DFT results

According to r2SCAN, a Zn atom (bonded to 5 O; 3.69 Å from the defect) at an O vacancy holding one H (charge -1; as H on metal; the missing O was bonded to 2 In and 1 Zn; nearest metals In at 1.5 Å, In at 1.8 Å, Zn at 2.1 Å, Ga at 3.3 Å and Zn at 3.5 Å) in amorphous InGaZnO4 of low density (5.24 g/cm³) (remark: such values missed their lab check; a learned potential made the glass; it may ionize in a larger cell; metals trap two of the electrons, and in HSE06 such forms are almost never as stable as charge +1) has a ⁶⁷Zn quadrupolar coupling constant C_Q of -27.3 MHz and an EFG tensor asymmetry of 0.33.
At the HSE06 on r²SCAN geometries level, an O atom (bonded to 2 Ga and 1 Zn; 3.44 Å from the defect) at interstitial H (charge -1; as a hydroxyl; nearest metals Zn at 2.5 Å, Zn at 2.5 Å, Ga at 2.6 Å, Ga at 2.6 Å and Ga at 2.9 Å) in amorphous 1:2:1 indium-gallium-zinc oxide (remark: such values missed their lab check; a learned potential made the glass; metals trap two of the electrons, and in HSE06 such forms are almost never as stable as charge +1; includes a lasting rearrangement of the glass; the sign means little, as η is near 1) shows a C_Q(¹⁷O) of -4.71 MHz.
According to rev-vdW-DF2, the reaction AlH(N(CH3)3)* → AlH* + N(CH3)3* on Al/Cu-terminated θ-CuAl2(101) (remark: this method puts whole depositions too far uphill) has a reaction energy with each species adsorbed separately of 0.22 eV.
According to ωB97M-V/SMD//B3LYP-D4, the aqueous cleavage of the Ga-N bond of Ga(OH)F(H2O)-NHGa(OH)2(H2O) (a cluster model of GaN) by OH⁻ (3 further explicit waters, etchant at 1 mol/L, hydrolysis) (remark: this method missed its lab check; the metal has fewer neighbors than in many solids, so may react far more easily than its film; the metal may hold too few waters; ωB97M-V's barriers on metals are below measured ones; forms with a further bridge, which can be much lower, were left out) has a gas-phase electronic energy component of the Gibbs free energy of activation at 25 °C of 57.9 kJ/mol, a solvation part of ΔG$_{act}$ (continuum model, T = 25 °C) of 2.5 kJ/mol, a ZPE contribution to ΔG‡ at 25 °C of -7.3 kJ/mol, a thermal enthalpy contribution to the Gibbs free energy of activation at 25 °C of -1.1 kJ/mol and an entropic barrier −TΔS‡ at 25 °C of 2.3 kJ/mol.
At the r²SCAN ΔSCF on r²SCAN+rVV10 geometries level, an F atom (bonded to C, and to Mo of the surface; one of 3 alike) of intact adsorbed hexafluorobutadiene on 0.5 ML O(3-fold hollow)/Mo(110)-(2×1) (coverage 0.89 per nm²) (remark: not checked against measurements; a bond of the surface opens) shows a ΔE$_{B}$(F 1s) + Φ(adsorbate-free surface), relative to gaseous C$_{4}$F$_{6}$ F bonded to C at 1.31 Å of -3.78 eV, an initial-state part of the F 1s shift (relative to F bonded to C in gaseous C4F6, F-C 1.31 Å, after adding the adsorbate-free surface's work function) of -0.60 eV and a final-state (screening) part of the F 1s shift (relative to F bonded to C in gaseous C4F6, F-C 1.31 Å, after adding the adsorbate-free surface's work function) of -3.18 eV.
According to RPBE on r²SCAN geometries, the recoil ejection of F from the surface of initially bare Al(111), then modified (added F: 29.0 per nm²) (kick along the outward normal to the F atom, which has 2 F-Al bonds to the surface and is outermost, 0.83 nm² cell at 0 K) (remark: the same calculation in r2SCAN missed its lab check on differences between elements' cohesive energies) has an E$_{removal}$ (neutral F to infinite separation, unrelaxed) of 7.32 eV.
At the PBEsol on HSE06 geometries level, Mg on Al's site next to O on N's site in wurtzite AlN (P63mc) (charge +1, spin 1/2, about Cs symmetry) shows a total aluminum spin population of 0.02 electrons, a total magnesium spin population of 0.02 electrons, a total nitrogen spin population of 0.96 electrons and a total oxygen spin population of 0.00 electrons.
According to ωB97M-V//ωB97X-D3(BJ), the gas-phase dissociative ionization e⁻ + FeCpEt(CO)2 → FeCpEt(CO)⁺ + CO + 2 e⁻ (remark: not checked against measurements) has a reaction threshold energy from thermochemistry at 0 K of 7.81 eV.
According to HSE06, a Ga vacancy near the interface of Si3N4 on the polar faces of Al0.25Ga0.75N (3.2 Å into the Al0.25Ga0.75N from interface 1, the metal face, (0001), of Al0.25Ga0.75N against Si3N4, at a site bonded to 4 N) (remark: one site in one model; this method missed its lab check) has a thermodynamic charge-state transition energy (-1/-2) measured from the valence band top of amorphous Si$_{3}$N$_{4}$ of 1.13 eV, a trap depth below the conduction band of amorphous Si$_{3}$N$_{4}$, -1/-2 transition of 3.31 eV, a thermodynamic charge transition level ε(-2/-3) referenced to the Al$_{0.25}$Ga$_{0.75}$N valence band maximum of 2.37 eV, a conduction band minimum of Al$_{0.25}$Ga$_{0.75}$N minus the (-2/-3) charge transition level of 1.35 eV, a thermodynamic charge-state transition energy (-2/-3) measured from the valence band top of amorphous Si$_{3}$N$_{4}$ of 1.59 eV and a trap depth below the conduction band of amorphous Si$_{3}$N$_{4}$, -2/-3 transition of 2.85 eV.
According to PBEsol, Bi at the [001] Σ13 (320) symmetric tilt grain boundary in fcc Cu (one solute atom per 0.69 nm²) (remark: only its sign in r2SCAN was checked against measurements) has a Rice-Wang ΔW$_{sep}$ per solute, no solute migration to a better surface site after cleavage (< 0 embrittling) of -1.41 eV.
According to ωB97X-D3(BJ), the gas-phase protolysis Mo(CH3O)2F4 + CH3OH → Mo(CH3O)3F3 + HF has a singlet TS entropy relative to isolated reactants (T = 298 K, p = 1 bar) of -177.0 J/(mol K) and a ZPE contribution to ΔH‡ relative to the separated reactants on the singlet surface of -0.8 kJ/mol.
According to PBEsol on r²SCAN geometries, Y on Cu's site in amorphous Cu50Ta50 (mean over sites) (remark: not checked against measurements; a learned potential made the glass; some hops differ from the host atom's; only 2 sites gave a value; sites were chosen for an easy hop of the host's atom) has a binding energy with an adjacent copper vacancy, positive when binding is favorable of 0.89 eV.